crystal & symmetry & case & method & remark & formation enthalpy [eV per atom] \\
\hline
hexagonal Ti₃Ni₂In₃ & P6̄2m & - & PBEsol & - & -0.3 \\
PbGeAs2 & I-42d & - & r2SCAN+rVV10 & doubtful: it includes the strain energy of another functional's geometry & 0.1 \\
monoclinic Pb₂Cu₂Cr₂TeS₅ & Pm & - & r2SCAN & - & -0.6 \\
orthorhombic SnSi₅ & C222 & - & mBEEF & - & 0.1 \\
tetragonal Pt₅Li₄ & I4/mmm & - & r2SCAN & - & -0.5 \\
TiSi4C4Sn & Cm & - & PET-MAD-S 1.6 (machine-learned potential) & - & 0.2 \\
CoReAs2 & P63/mmc & - & r2SCAN & - & 0.0 \\
trigonal CsRbPdSi₂ & P3m1 & - & HSE06 & - & -0.1 \\
AgCdSeF & P4/nmm & - & HSE06 & doubtful: it includes the strain energy of another functional's geometry & -1.0 \\
Y2MnNi4P3 & P-4m2 & - & PBEsol & - & -0.9 \\
tetragonal B₅PN₂Sb₂ & I4̄m2 & - & PBEsol & - & 0.3 \\
monoclinic In₂Ga₂Sb₃As & Pm & - & PET-MAD-S 1.6 (machine-learned potential) & - & -0.3 \\
tetragonal SrNa₂S₂ & I4/mmm & - & PBEsol & - & -1.3 \\
orthorhombic LiMgLa₂Co₂Si₄ & C222 & - & r2SCAN+rVV10 & doubtful: it includes the strain energy of another functional's geometry & -0.5 \\
rhombohedral PtIn₂SnO₆ & R3 & - & PBEsol & - & -1.2 \\
CoPt4Ni3Si4 & Pm & - & r2SCAN & - & -0.6 \\
tetragonal MnNi₆In & P4/mmm & - & PBEsol & - & -0.1 \\
monoclinic Rb₂Si₃Te₅ & C2/m & - & r2SCAN & - & -0.3 \\
HfTiFe3As2 & R3m & - & revTPSS & - & -0.6 \\
CeTi2B2 & I4/mmm & - & r2SCAN & - & -0.3 \\
tetragonal Ba₂SrGaO & P4/mmm & - & LDA & - & -1.5 \\
orthorhombic K₂AgAuS₂ & Ama2 & - & PBEsol & - & -0.6 \\
tetragonal K₃In₂Br₅ & I4/mmm & - & PBEsol & - & -1.4 \\
tetragonal Fe₆AlSn & P4/mmm & - & AM05 & doubtful: it includes the strain energy of another functional's geometry & -0.1 \\
orthorhombic Mg₄SeSTe₂ & Aem2 & - & PBEsol & - & -1.1 \\
CuCaAlSe3 & Cm & - & SevenNet-l3i5 (machine-learned potential) & - & -1.0 \\
rhombohedral Li₂CaMgF₆ & R3 & - & vdW-DF & - & -3.6 \\
C15 TaCo₂ & Fd3̄m & - & LDA & doubtful: it includes the strain energy of another functional's geometry & -0.3 \\
hexagonal CuSi & P6₃/mmc & - & SevenNet-0 (machine-learned potential) & - & 0.3 \\
monoclinic LuScTa₂O₈ & P2 & - & MACE-MPA-0 (machine-learned potential) & - & -3.4 \\
Hf4NbFe5 & P4/mmm & spins ferromagnetic & BLYP & doubtful: it includes the strain energy of another functional's geometry & -0.2 \\
monoclinic TaNb₃N₄ & P2₁/m & - & PBEsol & - & -1.2 \\